{"formula": "rhombohedral FMn₂O₄Sc", "sg": "R3̄m, rhombohedral", "xc": "r2SCAN+U", "net magnetic moment μ [Bohr magnetons per atom]": 0.00}